According to r²SCAN, interstitial O in V2N in P-31m (under 1 bar each of H2O and H2, if no compound forms) (remark: not checked against measurements; beyond the dilute limit, so only a formal value) has a log₁₀ c_eq (dissolved O atoms per host atom, T = 100 °C) of -1.8.
According to PBEsol on rescaled r2SCAN geometries, interstitial O in NiSi in Pnma (under 1 bar each of H2O and H2, if no compound forms) (remark: not checked against measurements) has a log₁₀ c_eq (dissolved O atoms per host atom, T = 100 °C) of -36.5, a log₁₀ c_eq (dissolved O atoms per host atom, T = 400 °C) of -21.2 and a log₁₀ c_eq (dissolved O atoms per host atom, T = 800 °C) of -13.9.
According to r²SCAN, an interstitial O atom in dimolybdenum carbide in Pbcn (in equilibrium with O₂ at 1 bar, compound phases excluded) (remark: not checked against measurements; the lowest interstitial has a host atom off its site, which may take a high barrier to reach; in the undisturbed crystal it would dissolve less, bind to vacancies more strongly and perhaps move faster) has a log₁₀ c_eq (dissolved O atoms per host atom, T = 800 °C) of -2.9.
According to RPBE on rescaled r2SCAN geometries, an interstitial O atom in titanium silicocarbide in P6₃/mmc (O on the C site with the host atom pushed off it, p(H₂O) = p(H₂) = 1 bar, assuming no compound formation) (remark: not checked against measurements; the lowest interstitial has a host atom off its site, which may take a high barrier to reach) has a log₁₀ c_eq (dissolved O atoms per host atom, T = 100 °C) of -3.2, a log₁₀ c_eq (dissolved O atoms per host atom, T = 400 °C) of -2.6 and a log₁₀ c_eq (dissolved O atoms per host atom, T = 800 °C) of -2.2.